Simulation summary

Within PBEsol + Boltzmann transport with a constant relaxation time, La2PBr2 (No. 164) (DFT-r2SCAN optimised crystal structure) (remark: the same calculation in r2SCAN missed its lab check on Hall coefficients for a constant mean free path; without dispersion, so weakly bound layers or chains may lie too far apart; so anisotropic that a polycrystal's value can lie far from the mean; numerically unsure, as it hardly conducts in one direction) is found to have an initial slope dρ_H/dB of the ordinary Hall resistivity for B ∥ a at 295 K (negative if electron-like) of -8.22 ×10⁻¹⁰ m³/C, a normal Hall coefficient at 295 K in a weak magnetic field parallel to c (negative for n-type conduction) of -7.66 ×10⁻¹⁰ m³/C and a direction-averaged ordinary low-field Hall coefficient R_H at 295 K (negative for electrons) of -8.03 ×10⁻¹⁰ m³/C.
the tetragonal (P42/nmc) phase of Hf0.5Zr0.5O2 doped with Mg on 3.12% of cation sites, with 1.56% of the O sites vacant for charge compensation (polar-phase (111) in-plane lattice, ε_∥ = 0%, this phase in its lowest-energy epitaxial orientation, single quasirandom Zr16Hf15MgO63 supercell) was studied in r²SCAN (remark: the same calculation in r2SCAN+rVV10 missed its lab check), where its mean static relative permittivity at constant strain equals 66.4, its clamped out-of-plane static dielectric constant, with the fourfold axis tilted about 55° from the normal equals 77.2, its minimum principal value of the static relative permittivity tensor at fixed strain equals 19.1, its intermediate principal static κ at fixed strain equals 75.3 and its largest principal static relative permittivity ε^S equals 104.8.
•Si≡(Ge,O,Si) dangling bond near the interface of the HfO2/SiO2/Si0.75Ge0.25(001) stack with the Si0.75Ge0.25 strained to Si (0.6 Å into the Si0.75Ge0.25 from interface 1, the upper (001) face of Si0.75Ge0.25 against SiO2, total charge +1, reaction: Si-H → bare Si + H in a nearby bond) was studied in r²SCAN + harmonic transition-state theory (remark: one path at one site in one model; only H's modes are counted; no tunnelling; the same calculation in HSE06 missed its lab check), where its reverse-rate isotope ratio, H over D, at T = 125 °C equals 1.8 and its reverse-rate isotope ratio, H over D, at T = 400 °C equals 1.6.
Oxygen vacancies in monoclinic HfO2 (No. 14) (threefold-coordinated O site, +2 charge state, free-carrier scattering neglected, defect concentration 1×10²⁰ cm⁻³) was studied in PBEsol (partly with r²SCAN force constants) + T-matrix and Boltzmann transport (remark: the same calculation in r2SCAN missed its lab check on dopants that give free carriers; the defect's scattering is probably a little low; the host's anharmonic force constants fit less well than usual; a lower structure may have been missed; this charge state may not be the stable one), where its mean defect-induced phonon scattering rate at 1.5 THz equals 4.1 ns⁻¹, its mean defect-induced phonon scattering rate at 2 THz equals 16 ns⁻¹, its mean defect-induced phonon scattering rate at 3 THz equals 58 ns⁻¹, its mean defect-induced phonon scattering rate at 4 THz equals 73 ns⁻¹, its mean defect-induced phonon scattering rate at 6 THz equals 98 ns⁻¹ and its mean defect-induced phonon scattering rate at 8 THz equals 120 ns⁻¹.
Within HSE06, interstitial Ni in BN (F-43m) (neutral) is found to have a Ni–B distance (4th nearest B atom) of 2.02 Å and a Ni–B stretching force constant for the 4th nearest B atom of 4.8 eV/Å².
Within HSE06, PtHg2 (No. 123) (DFT-r2SCAN optimised crystal structure) (remark: the lattice has imaginary phonons at 295 K in one or more functionals) is found to have a ρ₀λ product along a (constant mean free path approximation) of 11.9 ×10⁻¹⁶ Ω m², a ρλ along the c axis at constant λ of 18.2 ×10⁻¹⁶ Ω m² and a ρλ product (constant mean free path, from the direction-averaged conductivity) of 13.5 ×10⁻¹⁶ Ω m².
the Cl + Cl system (two neutral atoms in free space) (lowest-energy state found, classical scattering from the repulsive branch, as a function of c.m. collision energy) was studied in scalar-relativistic Hartree-Fock (remark: not checked against measurements), where its elastic momentum-transfer cross section Q_m at 100 eV equals 3.36 Å², its elastic momentum-transfer cross section Q_m at 300 eV equals 1.94 Å², its elastic momentum-transfer cross section Q_m at 1000 eV equals 0.834 Å² and its elastic momentum-transfer cross section Q_m at 3000 eV equals 0.358 Å².
Within r²SCAN-D4//ωB97X-D3(BJ), the gas-phase ion-pair formation e⁻ + ZrEtCl → ZrCl⁺ + C2H5⁻ + e⁻ (remark: not checked against measurements; a ground state's spin is unsure) is found to have a thermodynamic threshold energy at 0 K of 9.88 eV.
H2 adsorbed on a full inhibitor layer of butylphosphonic acid (bound by BuPO3H2 → PC4H10O3* + ½ H2; 5.4 per nm²) on Cu(111) (clean surface) (slab cell with a surface area of 1.48 nm²) was studied in transition-state theory on r²SCAN+rVV10 (remark: this method missed its lab check on layers' densities and losses; includes a rearrangement of the surface), where its log10 of the pre-exponential factor for molecular desorption in s⁻¹ at 250 °C equals 11.3, its log10(k_des/s⁻¹) for molecular desorption at 150 °C equals 12.0, its log10(k_des/s⁻¹) for molecular desorption at 250 °C equals 11.9, its log10(k_des/s⁻¹) for molecular desorption at 350 °C equals 11.8 and its log10(k_des/s⁻¹) for molecular desorption at 450 °C equals 11.7.
Within HSE06-D3(BJ)//r²SCAN+rVV10, the etch step *Zr + *OH + HCl(g) → *Zr-Cl + H2O(g) (HCl turning OH into H2O; once the site has reacted with 1 HCl) on bare monoclinic ZrO2(-111) (1.33 nm² cell) (remark: not checked against measurements; other bonds change too) is found to have an overall activation barrier including product desorption (maximum energy increase from any state to a subsequent one) of 0.62 eV.
the gas-phase reaction Si(OEt)4 → Si(OH)(OEt)3 + C2H4 was studied in ωB97M(2)//PBE0-D3(BJ) (remark: not checked against measurements), where its enthalpy of activation at 298 K (one step) equals 261.8 kJ mol⁻¹.
Within r²SCAN, Si on N's site next to a vacancy of N in beta-Si3N4 (P63/m) (charge -2, on the N site with 3 Si at 1.73 to 1.74 Å) (remark: such values missed their lab check) is found to have an initial-state chemical shift of the nitrogen 1s binding energy for one atom 3.6 Å from the centre of the defect, referenced to the perfect lattice of -0.90 eV, an initial-state chemical shift of the nitrogen 1s binding energy for one atom 3.7 Å from the centre of the defect, referenced to the perfect lattice of -0.99 eV, an initial-state chemical shift of the nitrogen 1s binding energy for one atom 3.8 Å from the centre of the defect, referenced to the perfect lattice of -0.76 eV, an initial-state chemical shift of the nitrogen 1s binding energy for one atom 3.9 Å from the centre of the defect, referenced to the perfect lattice of -0.75 eV, an initial-state chemical shift of the nitrogen 1s binding energy for one atom 4.1 Å from the centre of the defect, referenced to the perfect lattice of -1.45 eV and an initial-state chemical shift of the nitrogen 1s binding energy for one atom 4.4 Å from the centre of the defect, referenced to the perfect lattice of -0.86 eV.
Within rev-vdW-DF2, Ta(CH3O)5* dissociation to Ta(CH3O)4* and CH3O* on Al-precovered, Al-terminated Al3Ta(110) (17.2 added atoms/nm²) (lateral cell area: 1.86 nm²) (remark: this method missed its lab check on clean surfaces' barriers; the barrier may be too high, as the path starts above the reactants' lowest state) is found to have an activation barrier relative to the adsorbed reactant of 0.80 eV and a transition-state energy relative to the gas-phase reactant of -1.35 eV.
Within HSE06 + Boltzmann transport with a constant relaxation time, Ta2Si (No. 140) (DFT-r2SCAN optimised crystal structure) (remark: the same calculation in r2SCAN missed its lab check on Hall coefficients for a constant mean free path) is found to have an initial slope dρ_H/dB of the ordinary Hall resistivity for B ∥ a at 295 K (negative if electron-like) of -2.42 ×10⁻¹⁰ m³/C, a normal Hall coefficient at 295 K in a weak magnetic field parallel to c (negative for n-type conduction) of -8.31 ×10⁻¹⁰ m³/C and a direction-averaged ordinary low-field Hall coefficient R_H at 295 K (negative for electrons) of -4.38 ×10⁻¹⁰ m³/C.
Within B2GP-PLYP-D3(BJ)//ωB97X-D3(BJ), gaseous [GaI3]2 (name: gallium triiodide dimer) is found to have an ionisation energy (vertical) of 8.97 eV.
Within rev-vdW-DF2, loss of one Cl atom from adsorbed SiClI to the surface, forming SiI* and Cl*, on Si-terminated TiSi2 (C54) (111) (remark: not checked against measurements) is found to have a reaction energy with each species adsorbed separately of 0.08 eV.